compound & case & functional & shortest bond length from Sc to the ligand's sulfuryl O [Å] & longest bond length from Sc to the ligand's sulfuryl O [Å] & shortest Sc–OH2 bond length [Å] & d$_{max}$(Sc–OH2) [Å] \\
\hline
[Sc(SO$_{4}$)$_{2}$(H$_{2}$O)$_{4}$]⁻ in aqueous solution & pentagonal bipyramidal, singlet, ligand bound by 3 sulfuryl O; ligand, in any protonation state: sulfate & B3LYP-D4/C-PCM with no outer waters & 2.048 & 2.168 & 2.193 & 2.257 \\